{"compound": "trigonal divanadium nitride (V2N)", "space_group": "#162", "system": "O interstitial, another low-energy site, O coordinated by 6 V and 1 N, host N displaced off its lattice sites, 1.89 Å from the nearest ideal V site", "method": "DFT (r2SCAN)", "O vibrational energy ħω (lowest of three modes, frozen host lattice) [meV]": 61, "second-lowest of the three local vibrational mode energies of O (host atoms fixed) [meV]": 61, "energy of the highest of the three local vibrational modes of O in a frozen host lattice [meV]": 66}
{"compound": "trigonal niobium subnitride (Nb2N)", "space_group": "#162", "system": "one O atom captured by the Nb monovacancy, O adjacent to 5 Nb and 2 N", "method": "DFT (r2SCAN)", "O vibrational energy ħω (lowest of three modes, frozen host lattice) [meV]": 48, "second-lowest of the three local vibrational mode energies of O (host atoms fixed) [meV]": 58, "energy of the highest of the three local vibrational modes of O in a frozen host lattice [meV]": 66}
{"compound": "trigonal tungsten hemicarbide (W2C)", "space_group": "#162", "system": "diffusion of interstitial O, at the energy maximum along the (001) in-plane migration path, 6 W and 2 C around O", "method": "DFT (r2SCAN)", "lower vibrational energy ħω of O perpendicular to the migration path (host atoms fixed) [meV]": 52, "ħω of O (stiffer of two modes perpendicular to the path, fixed host) [meV]": 73}